Computed values

## β-Si₃N₄(101̄0) surface terminated with 4.5 NH₂ and 4.5 NH per nm², gain peak (mostly the N-H stretch of weakly hydrogen-bonded NH bonded to two Si; the highest in wavenumber of 3 such) in the infrared difference spectrum (after less before, reacting groups only, field normal to the surface, 20 cm-1 line width) of the step N-H* + HfCl4 → N-HfCl3* + HCl, lateral cell size 1.3 nm²
r2SCAN+rVV10 results
remark: such values missed their lab check in r2SCAN+rVV10; the product may have lower forms
harmonic vibrational wavenumber ν̃: 3512 cm⁻¹